Within DFT (r2SCAN), ZnCd4S3Se2 (100) in Imm2, No. 44 (8.2 Å film) is found to have an IP of 6.2 eV.